Calculated properties

When Ga2AlNP2 (space group Imm2) is calculated with PBEsol, the conduction-band effective mass is 0.11 m₀.
When SnZn3TeSe3 (space group Pm) is calculated with PET-MAD-S 1.6 (machine-learned potential) (remark: without LO-TO splitting), the highest-frequency Γ mode without LO–TO splitting is 225 cm-1.
We ran GAM on Ta2V3 (space group Fmmm) (at 4 GPa) and found that its mean atomic volume is 15.3 Å^3/atom.
When Ge3Si6C (space group Cm) is calculated with PET-MAD-S 1.6 (machine-learned potential), the mean atomic volume is 18.8 Å^3/atom.
We ran PBEsol on WMo2C3 (space group Amm2) and found that its electronic density of states near the Fermi level (within about 0.2 eV) is 0.189 states/eV per atom, its G_H is 271.4 GPa, its Hill-averaged Young's modulus is 659.3 GPa, its direction-averaged Drude plasma frequency is 3.828 eV, its (ρλ)_avg over directions is 19.04 10⁻¹⁶ Ω m² and its polycrystalline Poisson's ratio ν (Hill average) is 0.214.
We ran HSE06 on ordered Cs0.5Rb0.5Se (space group Pmc21) (on the lattice of CsRbTe2) and found that its theoretical energy band gap is 2.24 eV.
When ordered Ga0.25Al0.75P0.5Sb0.5 (space group Cm) is calculated with BEEF-vdW, the mean atomic volume is 25.3 Å^3/atom.
When Al2NP (space group Pmc21) (-1.5% uniaxial strain along [010]) is calculated with r2SCAN, the mean atomic volume is 14.6 Å^3/atom.
We ran r2SCAN on Ba3Ti2O7 (space group Fmm2) (remark: without LO-TO splitting) and found that its highest-frequency Γ mode without LO–TO splitting is 616 cm-1.
We ran r2SCAN on Ti2PtAl3 (space group R-3m) and found that its mean atomic volume is 15.6 Å^3/atom.
When IrPt (space group Pm-3m) is calculated with r2SCAN (remark: without LO-TO splitting), the highest-frequency Γ mode without LO–TO splitting is 136 cm-1.
We ran r2SCAN on Rh4Sn3Pb5 (space group P-43m) (remark: without LO-TO splitting) and found that its highest-frequency Γ mode without LO–TO splitting is 153 cm-1.